IrTa2Hf2 (I4/mmm) / r2SCAN / ΔHf: -0.4 eV per atom
CeClF3 (C2/m) / r2SCAN / ΔHf: -3.5 eV per atom